First-principles data

We ran r²SCAN on Lu3ZrAs4 (Cmmm, orthorhombic) and found that its ΔHf is -1.61 eV/atom.
We ran HSE06+D3(BJ) on C26H12S8 (P-1, triclinic) (at 1 GPa) (remark: doubtful) and found that its electron effective mass m* is 2.09 m₀.
When Nb5Mo (P4/mmm, tetragonal) (+1.8% shear strain between [001] and [110]) is calculated with r²SCAN, the mean nearest-neighbour distance is 2.788 Å, the smallest first-neighbour distance of molybdenum is 2.758 Å and the longest Mo bond length in the first coordination shell is 2.828 Å.
We ran GGA-PBEsol on Ru2B3 (P63/mmc, hexagonal) and found that its ΔHf is -0.35 eV/atom.